Computed values

Formula; Space group; Case; Theory; Remark; E_FS(CO₂ dissociation, adjacent fragments, r²SCAN) [eV]
Ba2Pd3PtTl2In2; Pm; (11-2) surface; DFT-r2SCAN; on the second side of (11−2), C next to Pt, O to Ba, In and Pd; -0.47